DFT results

monoclinic SnCdCu2O4 (C2/m) / r2SCAN / distance from tin to the closest atom in its first coordination shell 2.041 Å / longest center-to-vertex distance in the Sn coordination polyhedron 2.122 Å
Sn4Se3S5 (Cm) / PBE+D3(BJ) / distance from tin to the closest atom in its first coordination shell 2.594 Å / longest center-to-vertex distance in the Sn coordination polyhedron 2.707 Å
monoclinic Bi2Sn2Ni3 (C2/m) / r2SCAN / distance from tin to the closest atom in its first coordination shell 2.653 Å / longest center-to-vertex distance in the Sn coordination polyhedron 2.854 Å
SnGe3Si2N8 (Pm) / PBE / distance from tin to the closest atom in its first coordination shell 1.970 Å / longest center-to-vertex distance in the Sn coordination polyhedron 2.029 Å
monoclinic WSnO5 (Cc) / r2SCAN / distance from tin to the closest atom in its first coordination shell 1.940 Å / longest center-to-vertex distance in the Sn coordination polyhedron 2.246 Å
SnMgO2 (P21/m) / PBEsol / distance from tin to the closest atom in its first coordination shell 2.137 Å / longest center-to-vertex distance in the Sn coordination polyhedron 2.263 Å
Sn5Si6 (C2/c) / PBEsol / distance from tin to the closest atom in its first coordination shell 2.737 Å / longest center-to-vertex distance in the Sn coordination polyhedron 3.288 Å
monoclinic Sn2Ag3Au3 (Pm) / PBEsol / distance from tin to the closest atom in its first coordination shell 2.960 Å / longest center-to-vertex distance in the Sn coordination polyhedron 3.066 Å